DFT results

We ran r²SCAN+rVV10 on hexagonal indium(II) sulfide in P6_3/mmc and found that its crystal density is 4.64 g/cm^3, its energy above the lowest-energy combination of other phases is 15 meV per atom and its cohesive energy per atom is 3.55 eV atom⁻¹. Experimentally, InS (Pnnm) has a density of 5.18 g/cm³.